Simulation summary

Formula; Space group; Functional; Lowest optical phonon at the zone centre (negative if imaginary) [cm⁻¹]; Mean lattice thermal conductivity at 300 K [W/(m K)]; Mean lattice thermal conductivity at 300 K with a single isotope of each element [W/(m K)]; expt.
BaY2O4; Cmcm; PET-MAD-S 1.6 (machine-learned potential); 59.69; 6.876; 6.900; BaY2O4 (orthorhombic, Pnma): thermal conductivity = 3.1 W/(m K) (298 K)